First-principles data

[r2SCAN+rVV10] shorted wurtzite-Al0.67Sc0.33N (0001) capacitor with Mo(110) as the lower and Al(111) as the upper electrode, 8 cation planes thick, ordered alloy with zigzag chains of the rarer cation, bcc Mo and fcc Al strained to fit the film, abrupt single-domain model, polarized away from the top interface, at the interface that the polarization points toward (remark: not checked against measurements; an electrode reconstructed): areal density of contacts from the film's N to the electrode's Mo = 1.2 per nm², shortest length of contacts from the film's N to the electrode's Mo = 2.67 Å, mean length of contacts from the film's N to the electrode's Mo = 2.67 Å, areal density of contacts from the film's Al to the electrode's Mo = 19.3 per nm², shortest length of contacts from the film's Al to the electrode's Mo = 2.75 Å, mean length of contacts from the film's Al to the electrode's Mo = 3.00 Å